Simulation summary

* wz-AlN with a cation-site Ga concentration of 16.7%, 0 GPa, Al40Ga8N48 quasirandom supercell, single configuration, one polar domain: r2SCAN+rVV10 (remark: not checked against measurements) elastic stiffness constant C11 400 GPa, elastic stiffness constant C12 140 GPa, elastic stiffness constant C13 105 GPa, elastic stiffness constant C33 394 GPa, elastic stiffness constant C44 117 GPa
* ZnO(0001) (wurtzite, hydroxylated, 5.6 bridging OH/nm²), O atom (in C2H5O3Zn; bonded to 2 O) of the adsorbed product of the step O-ZnEt* + O3 → O-Zn(CH2CH2-OOOH)* (earlier: ZnEt2 binds at O-H and loses Et as C2H6), 0.92 nm⁻² coverage: r2SCAN ΔSCF on r2SCAN+rVV10 geometries (remark: its lab check passed, but had no case like this; the slab has an unscreened polarization field; the product may have lower forms; less sure, as electrons probably drifted into a level that the hole pulls down) final-state term of ΔEB(O 1s) relative to the substrate peak 0.55 eV
* otherwise H-terminated Si(001)-(2×1) with rebonded SB steps, reaction BH3(g) → BH2* + H* (dissociative adsorption; BH2 goes to the Ge atom and H to the Si atom) at two neighbouring rebonded atoms at a step's foot (bare Si and bare Ge), in-plane supercell area 4.73 nm²: r2SCAN+rVV10 d_B-Ge (new bond, final state) 1.98 Å, d_H-Si (new bond, final state) 1.49 Å
* unsupported (011) nanosheet comprising 8 cationic layers of orthorhombic Pca21-HfO2, polar axis ∥ c, biaxial strain ε = -1.5%, uncapped, P+ and P− faces as in the as-cut film: HSE06 on r2SCAN+rVV10 geometries (remark: not checked against measurements) energy of the corresponding bulk at the same strain with respect to unstrained monoclinic (P21/c) bulk 93.6 meV per cation
* F at the Σ11 (113)[1-10] symmetric tilt grain boundary in fcc Rh, one solute atom per 0.84 nm²: DFT-r2SCAN (remark: this method missed its lab check) ΔE_seg for the most stable segregation site, bulk Rh substitutional reference (negative = attractive) -0.81 eV
* acid dissociation [Ru(C2H7O7P2)(H2O)5]²⁺ ⇌ [Ru(C2H6O7P2)(H2O)4]⁺ + H2O + H⁺ in water, ligand, in any protonation state: 1-hydroxyethane-1,1-diphosphonate: ωB97M-V/SMD//B3LYP-D4 with no outer waters and a literature proton hydration energy (remark: this method missed its lab check; the method's mean absolute error on like measurements is 4.1 log units) pK_a at 25 °C -9.0, standard free energy of reaction (ΔG°_r, 25 °C) -51.1 kJ/mol
* gaseous MoCl2, name: molybdenum dichloride: r2SCAN-D4//ωB97X-D3(BJ) (remark: not checked against measurements) vertical ionization potential 8.67 eV, adiabatic ionization energy 8.52 eV, vertical electron affinity (VEA) 1.69 eV, adiabatic EA 2.34 eV, VDE (anion) 2.72 eV
* an isolated pair of neutral Hf and Pt atoms, lowest electronic state found, head-on collision, by centre-of-mass energy: scalar-relativistic LDA (remark: not checked against measurements) closest-approach distance at 300 eV 0.985 Å, closest-approach distance at 1000 eV 0.762 Å, closest-approach distance at 3000 eV 0.580 Å
* BH2N(C(CH3)(NCH(CH3)2))(CH(CH3)2)/Co(0001): r2SCAN+rVV10//rev-vdW-DF2 (remark: the same calculation in rev-vdW-DF2 missed its lab check on binding energies) harmonic ΔG_ads at 200 °C, 10 Pa -1.09 eV, harmonic ΔG_ads at 300 °C, 10 Pa -0.75 eV, harmonic ΔG_ads at 400 °C, 10 Pa -0.42 eV
* thermal ALD of Ir on Ir(111) from IrCl(CO)3, then HCHO, doses: 10 Pa for 2 s then 100 Pa for 10 s, with 5 s purges: a mean-field microkinetic model on rev-vdW-DF2 (worse than guessing on published processes) (remark: this model missed its lab check; the model has no sink for the precursor's carbon, so any that stays limits growth; self-limited growth) net Ir deposition per ALD cycle at 200 °C 6.9 atoms/nm²
* gas-phase release of a singly charged oxygen cation from MnO(OH)⁺ to form Mn(OH): ωB97M-V//ωB97X-D3(BJ) (remark: not checked against measurements; spin-contaminated) dissociation energy at 0 K 8.46 eV
* reaction Ti(N(CH3)2)4* → Ti(N(CH3)2)3* + N(CH3)2* on Si-terminated TiSi(210) (axes b < c < a): optB88-vdW//rev-vdW-DF2 (remark: this method puts whole depositions too far uphill) ΔE_rxn (species adsorbed separately) -0.81 eV
* the gas-phase dissociative electron attachment e⁻ + BH2(OEt) → BH2⁻ + OEt: B2GP-PLYP-D3(BJ)//ωB97X-D3(BJ) (remark: not checked against measurements; a ground state's spin is unsure; a structure keeps a stray imaginary mode) thermochemical threshold at 0 K 5.81 eV
* hexagonal Pt2Sn3 (P6_3/mmc), r2SCAN lattice parameters and atomic positions: r2SCAN + Boltzmann transport with a constant mean free path (remark: this method missed its lab check; the bands' parts of the mean Hall coefficient nearly cancel, so unequal scattering could change even its sign; so anisotropic that a polycrystal's value can lie far from the mean) apparent carrier density 1/(e·abs(⟨RH⟩)) at 295 K 27.9 ×10²² cm⁻³, ratio of Hall mobility to mean free path (in nm) at 295 K 0.150 cm² V⁻¹ s⁻¹
* gaseous Hf(MeCp)2(OMe), name: methoxobis(methylcyclopentadienyl)hafnium: ωB97M-V//ωB97X-D3(BJ) cation relaxation energy (E_relaxed − E_neutral geometry) -0.11 eV
* hydroxylated ZrO2(-111) in the monoclinic phase, with 4.5 bridging OH/nm², reaction O-[C4H12NSi]* + HfCl4 → O-HfCl3* + [C4H12NSi]Cl* at a full inhibitor layer of bis(dimethylamino)dimethylsilane (bound by SiMe2(NMe2)2 + H* → SiC4H12N* + C2H7N; 2.3 per nm²), less one molecule per cell,, lateral cell area 1.33 nm², under 10 Pa of gas: transition-state theory on HSE06-D3(BJ)//r2SCAN+rVV10 (remark: not checked against measurements; the product can fall back, so it assumes a further step that takes 1 s; with estimated vibrations) log10(r_net / s⁻¹) per site at 150 °C, competing reactions neglected -17.6, log10(r_net / s⁻¹) per site at 250 °C, competing reactions neglected -14.0, log10(r_net / s⁻¹) per site at 350 °C, competing reactions neglected -11.7
* the gas-phase dissociation HfI(NMe2)⁻ → Hf(NMe2) + I⁻: ωB97M-V//ωB97X-D3(BJ) (remark: not checked against measurements) dissociation energy at 0 K 1.42 eV
* reaction of aqueous HF with Si(GeH3)2F-H (a cluster model of SiGe) that breaks the Si-H bond, 3 additional explicit water molecules, 1 M etchant, associative mechanism: LC-ωPBE-D3(BJ)/SMD//B3LYP-D4 (remark: this method missed its lab check; the change with temperature is unreliable) per-bond log10 TST rate (rate in s⁻¹) for 1 M etchant at T = 80 °C 1.6
* bare Ru(0001) surface, reaction MoO2Cl2 → MoO2Cl2* (between the inhibitors) at a full inhibitor layer of bis(dimethylamino)dimethylsilane (bound by SiMe2(NMe2)2 → SiC6H17N2* + ½ H2; 1.9 per nm²), lateral cell area 1.57 nm², under 10 Pa of gas: transition-state theory on optB88-vdW//r2SCAN+rVV10 (remark: not checked against measurements; from a constrained structure, not a true saddle; the inhibitors move aside, over an unknown barrier; the top may be a constrained point on the way into the layer; with estimated vibrations) base-10 logarithm of the reverse rate coefficient in s⁻¹ at 400 °C 0.8, log10 of the reaction probability at 400 °C -0.5
* amorphous organosilicate dielectric (SiCOH) averaging 0.67 methyl groups per silicon atom (simulated as Si27C18O45H54), reaction Si-CH3 + HF → Si-F + CH4 of one molecule with one Si-CH3 bond, average of 3 typical bonds: PBE0-D3(BJ) on r2SCAN+rVV10 geometries (remark: barely checked against measurements; the glass is a bond-switching model; probably about 0.2 eV too low, to judge by coupled cluster on molecules) saddle-point energy (isolated molecule + pristine glass taken as zero) 1.59 eV, ETS − E(lowest state of the molecule beside the bond) 1.97 eV
* gaseous SnF2(NH2)⁻, singlet, anion of: amidodifluorotin: ωB97X-D3(BJ) Hirshfeld charge on Sn 0.16 e, lowest Hirshfeld partial charge on any F atom -0.42 e, most positive Hirshfeld charge on a single F atom -0.41 e, net charge on the amido ligand from Hirshfeld population analysis -0.33 e
* gaseous SbHCl, name: chlorohydridoantimony: ωB97M-V without VV10//ωB97X-D3(BJ) permanent electric dipole moment 2.22 D
* pristine W(110), surface W atom (bonded to 10 W, and to C and F of the adsorbate; 0.2 Å above the adsorbate-free surface's top heavy atom; one of 2 alike) beside reacted hexafluorobutadiene (split into 3 × F (on W) and C4F3 (on W)), 0.88 nm⁻² coverage: r2SCAN on r2SCAN+rVV10 geometries (remark: other products may be lower) Bader charge on W in the ground state 0.61 e, Q_Bader of W (final state, incl. core-hole charge) 0.04 e
* monoclinic Ni3Sn4 (C2/m), r2SCAN-relaxed structure, b < c < a: DFT-PBEsol ρ0λ from the directionally averaged conductivity in the constant-mean-free-path approximation 14.0 ×10⁻¹⁶ Ω m²